Simulation summary

Crystal  Symmetry  System  expt.  Method  Remark  Result
rhombohedral Al1 N4 Y3  R-3m  (11-20) surface, 5.0 Å film  -  DFT (PBEsol)  -  surface energy per unit area 2.39 J m⁻²
trigonal N2 Nb1 V1  P3m1  (11-20) surface, 6.2 Å film  -  DFT (PBE)  doubtful  density of states within about 0.2 eV of the Fermi energy 0.398 states/eV per atom
CsRbSnCl6  F-43m  -  -  DFT (PBEsol)  doubtful  hole effective mass (harmonic mean over directions) 1.573 m0
orthorhombic Br2 Cd3 Cl2 F2  Fmmm  -  -  DFT (PBE)  -  mass density 3.760 g/cc; nearest-neighbor distance averaged over all atoms 2.401 Å; a-axis length 8.576 Å; lattice parameter b 10.78 Å; lattice constant c 11.58 Å; mean Br–neighbor distance (3 nearest neighbors) 2.814 Å
trigonal Ge1 Se6 Sn2  P-31m  -  -  PBE+D3(BJ)  -  formation energy per atom -0.29 eV/atom
tetragonal ordered Sc0.125In0.125Ga0.5Al0.25N  I-4m2  -  -  MACE-MPA-0 (machine-learned potential)  -  formation energy per atom -0.76 eV/atom
RuO2  P42/mnm  -  formation enthalpy -306 kJ/mol (tetragonal, 298 K)  SevenNet-0 (machine-learned potential)  -  formation energy per atom -1.03 eV/atom
RuCuAl2  P4/mmm  (110) surface, 6.4 Å film  -  DFT (PBEsol)  -  density of states within about 0.2 eV of the Fermi energy 0.442 states/eV per atom
Pb2SSe  R-3m  (11-20) surface, 10.6 Å film  -  CHGNet 0.3.0 (machine-learned potential)  -  surface energy per unit area 0.17 J m⁻²
monoclinic Ge6 Si5 Sn1  Cm  v_Si^{×} center (site 4 of 5), 36-atom cell  -  DFT (PBEsol)  -  mean outward relaxation of the nearest neighbours around the defect -0.221 Å; maximum host-atom displacement Δr_max 0.323 Å
tetragonal ordered InAs0.8Sb0.2  I-4m2  -  -  DFT (PBEsol)  -  formation energy per atom -0.16 eV/atom
trigonal ordered Cd0.25Hg0.25Zn0.5Se  P3m1  -  -  DFT (PBEsol)  -  a-axis length 4.135 Å; lattice constant c 13.73 Å
FeSi-type RuSi  -  v_Ru^{×} center, 32-atom cell, Si-rich  -  DFT (PBEsol)  -  defect formation enthalpy ΔHf 0.23 eV
tetragonal Al4 Ba1  I4/mmm  -  -  DFT (PBE)  -  mean atomic volume 23.8 A^3/atom
monoclinic ordered Ga0.5Al0.5N  Cm  Zn_Ga center (site 1 of 2), 1 in 8  -  DFT (PBE)  -  a-axis length 11.67 Å; lattice parameter b 3.169 Å; lattice constant c 5.501 Å; ⟨dNN⟩ (dopant site, 4-fold coordination) 2.022 Å; relative change in volume per atom 0.381 %
monoclinic ordered Mg0.375Zn0.625S  Pm  v_S^{×} center (site 6 of 8), 32-atom cell, from the pure elements  -  DFT (r2SCAN)  -  defect formation enthalpy ΔHf 4.30 eV
trigonal ordered K1.5Na0.5TeO3  P-3  -  -  MS2  doubtful: it includes the strain energy of another functional's geometry  ΔE_mix vs. P-3 K2TeO3 and P-3 Na2TeO3 12.15 meV/atom
rhombohedral Bi1 Sb1 Te3  R3m  two-dimensional crystal, 3 layers  -  LDA (VWN)  doubtful: it includes the strain energy of another functional's geometry  cleaving energy 0.33 J m⁻²
cubic Ag1 Li3  Fm-3m  -  -  SevenNet-l3i5 (machine-learned potential)  -  mean atomic volume 17.0 A^3/atom
B2 CsCl  -  (110) surface, 14.4 Å film  bulk CsCl (Pm-3m): band gap 8.0 eV  HSE06@PBE  -  computed lowest direct bandgap 5.669 eV
monoclinic Cr5 W2  C2/m  -  -  DFT (PBEsol)  without LO-TO splitting  highest optical phonon frequency at Γ 309 cm⁻¹
CuPt-ordered In0.5Ga0.5As  R3m  (11-20) surface, 8.4 Å film  -  PBE+D3(BJ)  -  ionisation energy 4.94 eV
orthorhombic BaSi2  Pnma  Al substituting for Si (site 1 of 3), 1 in 16  -  DFT (PBE)  -  a-axis length 9.042 Å; lattice parameter b 6.800 Å; lattice constant c 11.57 Å; ⟨dNN⟩ (dopant site, 3-fold coordination) 2.562 Å; relative change in volume per atom 0.265 %
rhombohedral ordered GaTe0.5S0.5  R3m  two-dimensional crystal, 1 layer  -  r2SCAN+D3(BJ)  -  formation energy per atom -0.48 eV/atom